Simulation summary

formula & symmetry & case & functional & remark & result \\
\hline
orthorhombic Ga4Ni8Sc2TaZr & No. 44 & - & HSE06 & - & calculated band gap 0.0 eV \\
trigonal F6HfRb2(11-20) surface & No. 164 & 12.2 Å film & OFR2 & doubtful: it includes the strain energy of another functional's geometry & surface energy 0.3 J/m² \\
tetragonal CdS2Sn & No. 123 & Ga-on-Sn substitution, 1 in 8 & r²SCAN+rVV10 & - & lattice constant a 3.939 Å; lattice constant c 5.551 Å; mean distance from the doped site to its 6 nearest neighbours 2.714 Å; change in volume per atom -1.854 % \\
Zr2Pd2Au & Cmcm & - & PET-OMat-S (machine-learned potential) & - & shear modulus (Hill average) 37.93 GPa; Young's modulus (Hill average) 104.0 GPa; Poisson's ratio (Hill average) 0.370; longitudinal speed of sound in a polycrystal 4.173 km/s; transverse speed of sound in a polycrystal 1.893 km/s; elastic Debye temperature 239.9 K \\